| crystal | symmetry | system | theory | remark | result |
|---|---|---|---|---|---|
| α-Al2O3 | R-3c | interstitial Cu, in the lowest form on its migration path | hybrid DFT (HSE06) | not checked against measurements | charge-state +1 relaxation volume, Fermi level pinned to the valence band edge 10.7 Å^3; V_rel (q = +1, E_F = CBM) 19.0 Å^3 |
| NiSi₂ | Fm3̄m | antisite–interstitial pair (Si_Ni + Ni_i), most stable configuration found | DFT (r2SCAN) | - | relaxation volume in a 96-site supercell 25.9 Å^3; Bader charge of the Si antisite atom 0.84 e; Bader charge on the interstitial Ni atom -1.07 e |
| zinc-blende SiC | - | O(C), lowest-energy structure taken separately for each charge | DFT (r2SCAN) | not checked against measurements | charge-state +2 relaxation volume, Fermi level pinned to the valence band edge -1.2 Å^3; V_rel (q = +2, E_F = CBM) -2.1 Å^3; dE_f/dε_∥ ((001) biaxial strain, tension positive, charge state +2, E_F = E_VBM) 24 meV/%; strain derivative of the defect formation energy under uniaxial tension along [110], charge state +2, Fermi level at the VBM 13 meV/% |
| wurtzite ZnO | P63mc | Cu on Zn's site next to a vacancy of O, in its lowest form at each charge | DFT (r2SCAN) | not checked against measurements | charge-state +2 relaxation volume, Fermi level pinned to the valence band edge 13.3 Å^3; V_rel (q = +2, E_F = CBM) 16.6 Å^3; dE_f/dε_∥ ((001) biaxial strain, tension positive, charge state +2, E_F = E_VBM) -200 meV/%; dE_f/dε for uniaxial stress ∥ [100] (ε > 0 in tension, q = +2, E_F = E_VBM, min. over orientations) -65 meV/%; max ∂E_form/∂ε for [100] uniaxial stress, tension positive, maximum taken over orientations, charge state q = +2, ε_F = VBM -46 meV/% |
| Mo | Im3̄m | substitutional vanadium atom adjacent to a lattice vacancy, at the lowest point of the migration energy curve | RPBE | a rival form or path lies close; the same calculation in PBEsol missed its lab check | defect relaxation volume -7.8 Å^3 |
| β-Si₃N₄ | P6₃/m | Mg(Si)-O(N), lowest-energy structure taken separately for each charge | DFT (r2SCAN) | not checked against measurements | charge-state -1 relaxation volume, Fermi level pinned to the valence band edge 7.5 Å^3; V_rel (q = -1, E_F = CBM) 5.2 Å^3; dE_f/dε_∥ ((001) biaxial strain, tension positive, charge state -1, E_F = E_VBM) -137 meV/%; dE_f/dε for uniaxial stress ∥ [100] (ε > 0 in tension, q = -1, E_F = E_VBM, min. over orientations) -84 meV/%; max ∂E_form/∂ε for [100] uniaxial stress, tension positive, maximum taken over orientations, charge state q = -1, ε_F = VBM 0 meV/% |
| β-Ga₂O₃ | - | Ti(Ga)-Oᵢ, lowest-energy structure taken separately for each charge | DD-r2SCAN | not checked against measurements | charge-state +1 relaxation volume, Fermi level pinned to the valence band edge 7.9 Å^3; V_rel (q = +1, E_F = CBM) 15.1 Å^3; dE_f/dε_∥ ((001) biaxial strain, tension positive, charge state +1, E_F = E_VBM) -115 meV/%; strain derivative of the defect formation energy under uniaxial tension along [100], charge state +1, Fermi level at the VBM -6 meV/% |
| C54 TiSi₂ | Fddd | Pt(Ti) | DFT (r2SCAN) | not checked against measurements | defect relaxation volume -1.3 Å^3; dE_f/dε for biaxial strain in the (001) plane, tension positive 11 meV/%; formation energy change per unit tensile strain under [100] uniaxial stress 34 meV/% |